Computed values

1. rhombohedral ordered PdGa<sub>0.25</sub>Al<sub>0.75</sub> [No. 146], neutral V<sub>Pd</sub> center (13-fold site), 32-atom supercell, elemental reference states: GGA-PBEsol formation energy E<sub>f</sub> 2.25 eV
2. monoclinic Ag<sub>3</sub>O<sub>8</sub>PdSc<sub>3</sub> [No. 12], neutral V<sub>Sc</sub> center (site 2 of 2), 30-atom supercell, elemental reference states: OFR2 (remark: doubtful: it includes the strain energy of another functional's geometry) formation energy E<sub>f</sub> 11.85 eV
3. Sc2NiIn [P4/mmm], neutral C interstitial, 32-atom cell, from the pure elements: r²SCAN formation energy E<sub>f</sub> -1.05 eV
4. tetragonal Ga<sub>6</sub>PtSr [No. 123], neutral Pt<sub>Ga</sub> center (5-fold site), 32-atom supercell, elemental reference states: HSE (remark: doubtful: it includes the strain energy of another functional's geometry) formation energy E<sub>f</sub> -1.42 eV
5. rhombohedral Co<sub>6</sub>Ti<sub>7</sub> [No. 166], neutral V<sub>Ti</sub> center (6-fold site), supercell of 52 atoms, under cobalt-rich conditions: BEEF-vdW (remark: doubtful: it includes the strain energy of another functional's geometry) formation energy E<sub>f</sub> 1.41 eV
6. monoclinic Bi<sub>3</sub>O<sub>6</sub>Sc [No. 14], neutral V<sub>Sc</sub> center, 40-atom supercell, elemental reference states: r²SCAN formation energy E<sub>f</sub> 10.52 eV
7. rhombohedral CaINSr [No. 160], neutral V<sub>Sr</sub> center, 28-atom supercell, elemental reference states: HSE (remark: doubtful: it includes the strain energy of another functional's geometry) formation energy E<sub>f</sub> 4.40 eV
8. orthorhombic Cu<sub>2</sub>MgO<sub>4</sub> [No. 74], neutral V<sub>O</sub> center (next to 3 Cu and 1 Mg), 28-atom supercell, elemental reference states: HSE (remark: doubtful: it includes the strain energy of another functional's geometry) formation energy E<sub>f</sub> -1.39 eV
9. LaScPd6 [P4/mmm], neutral Sc-on-Pd antisite (next to 8 Pd and 4 Sc), 32-atom cell, from the pure elements: optB86b-vdW (remark: doubtful: it includes the strain energy of another functional's geometry) formation energy E<sub>f</sub> -0.88 eV
10. tetragonal AgScSe<sub>2</sub> [No. 113], neutral V<sub>Sc</sub> center, 32-atom supercell, elemental reference states: r²SCAN formation energy E<sub>f</sub> 6.24 eV
11. Ba2PdZn3Ga4 [P-4m2], neutral Ga vacancy (site 2 of 3), 30-atom cell, from the pure elements: SevenNet-l3i5 (machine-learned potential) formation energy E<sub>f</sub> 0.83 eV
12. SrZr2Pt2 [I4/mmm], neutral O interstitial, 25-atom cell, from the pure elements: HSE (remark: doubtful: it includes the strain energy of another functional's geometry) formation energy E<sub>f</sub> -3.19 eV